First-principles data

With r2SCAN+U, we obtain for FeLi4O6Sb (space group C2) a magnitude of the Fe spin magnetic moment with spin-orbit coupling of 4.00 Bohr magnetons.

Calculations on intermetallic Ni12Pt3Zn (space group P4/mmm) with r2SCAN yield a magnitude of the Pt spin magnetic moment with spin-orbit coupling of 0.37 Bohr magnetons and a net spin moment with SOC of 9.97 μB per formula unit.

With r2SCAN, we obtain for intermetallic MnIr2 (space group Pnma) a magnitude of the Mn spin magnetic moment with spin-orbit coupling of 3.38 Bohr magnetons and a magnitude of the Ir spin magnetic moment with spin-orbit coupling of 0.14 Bohr magnetons.

Calculations on Br2Cl2Os (space group Cmmm) with r2SCAN+rVV10 yield a magnitude of the Os spin magnetic moment with spin-orbit coupling of 1.01 Bohr magnetons and a magnitude of the Cl spin magnetic moment with spin-orbit coupling of 0.15 Bohr magnetons.

Calculations on ytterbium ruthenium osmium oxide (Yb2RuOsO6) (space group C2/m) with r2SCAN yield a magnitude of the Yb spin magnetic moment with spin-orbit coupling of 0.46 Bohr magnetons, a magnitude of the Ru spin magnetic moment with spin-orbit coupling of 0.49 Bohr magnetons, a magnitude of the Os spin magnetic moment with spin-orbit coupling of 0.93 Bohr magnetons and a net spin moment with SOC of 3.61 μB per formula unit.

With r2SCAN+U, we obtain for MnO4Sb (space group Cmmm) a magnitude of the Mn spin magnetic moment with spin-orbit coupling of 3.37 Bohr magnetons.

With r2SCAN, we obtain for intermetallic Hf2FeZn (space group P4/mmm) a magnitude of the Hf spin magnetic moment with spin-orbit coupling of 0.34 Bohr magnetons, a magnitude of the Fe spin magnetic moment with spin-orbit coupling of 1.77 Bohr magnetons and a net spin moment with SOC of 0.36 μB per formula unit.

With r2SCAN, we obtain for intermetallic TaMn2Co3 (space group Cmmm) a magnitude of the Ta spin magnetic moment with spin-orbit coupling of 0.26 Bohr magnetons, a magnitude of the Co spin magnetic moment with spin-orbit coupling of 1.33 Bohr magnetons and a net spin moment with SOC of 10.04 μB per formula unit.

Calculations on Ga2CrTe4 (space group P-3m1) with r2SCAN+rVV10 yield a magnitude of the Cr spin magnetic moment with spin-orbit coupling of 3.59 Bohr magnetons and a net spin moment with SOC of 3.68 μB per formula unit.

With r2SCAN+rVV10, we obtain for rubidium actinium uranium telluride (Rb3AcU2Te6) (space group C2/m) a magnitude of the U spin magnetic moment with spin-orbit coupling of 2.68 Bohr magnetons and a net spin moment with SOC of 5.79 μB per formula unit.

With r2SCAN+U, we obtain for Rb3K2PuO6 (space group C2/m) a magnitude of the Pu spin magnetic moment with spin-orbit coupling of 1.19 Bohr magnetons and a net spin moment with SOC of 0.97 μB per formula unit.

Calculations on intermetallic CoIr5 (space group C2/m) with r2SCAN yield a magnitude of the Co spin magnetic moment with spin-orbit coupling of 1.96 Bohr magnetons.

Calculations on intermetallic MnPt2Au6 (space group C2/m) with r2SCAN yield a magnitude of the Mn spin magnetic moment with spin-orbit coupling of 4.25 Bohr magnetons.

Calculations on At2ClV (space group Cmcm) with r2SCAN+rVV10 yield a magnitude of the V spin magnetic moment with spin-orbit coupling of 1.96 Bohr magnetons and a net spin moment with SOC of 2.16 μB per formula unit.

With r2SCAN+rVV10, we obtain for Ba2UTiTe7 (space group Pnma) a magnitude of the U spin magnetic moment with spin-orbit coupling of 2.12 Bohr magnetons, a magnitude of the Ti spin magnetic moment with spin-orbit coupling of 0.19 Bohr magnetons and a net spin moment with SOC of 1.91 μB per formula unit.

With r2SCAN+U, we obtain for TlUBr5 (space group C2/c) a magnitude of the U spin magnetic moment with spin-orbit coupling of 1.82 Bohr magnetons.

Calculations on intermetallic Mo2FePt (space group P4/mmm) with r2SCAN yield a magnitude of the Fe spin magnetic moment with spin-orbit coupling of 2.23 Bohr magnetons.

Calculations on cesium magnesium uranium selenide (Cs2MgU2Se6) (space group C2/m) with r2SCAN+rVV10 yield a magnitude of the U spin magnetic moment with spin-orbit coupling of 1.88 Bohr magnetons and a net spin moment with SOC of 3.78 μB per formula unit.

With r2SCAN, we obtain for tantalum chromium boride (TaCrB4) (space group Immm) a magnitude of the Cr spin magnetic moment with spin-orbit coupling of 2.41 Bohr magnetons.

With r2SCAN, we obtain for intermetallic MoFe3Pt12 (space group P4/mmm) a magnitude of the Mo spin magnetic moment with spin-orbit coupling of 0.61 Bohr magnetons, a magnitude of the Fe spin magnetic moment with spin-orbit coupling of 3.58 Bohr magnetons and a net spin moment with SOC of 0.67 μB per formula unit.

With r2SCAN+rVV10, we obtain for potassium lanthanum neptunium sulfide (K2LaNpS4) (space group P2/m) a magnitude of the Np spin magnetic moment with spin-orbit coupling of 3.51 Bohr magnetons.

Calculations on 6H-perovskite Ba3BiO9Ru2 with r2SCAN yield a magnitude of the Ru spin magnetic moment with spin-orbit coupling of 1.38 Bohr magnetons.

With r2SCAN, we obtain for YbAg2 (space group I4/mmm) a magnitude of the Yb spin magnetic moment with spin-orbit coupling of 0.19 Bohr magnetons.

With r2SCAN, we obtain for cerium iridium boride (CeIr2B2) (space group Fddd) a magnitude of the Ce spin magnetic moment with spin-orbit coupling of 0.92 Bohr magnetons and a net spin moment with SOC of 1.06 μB per formula unit.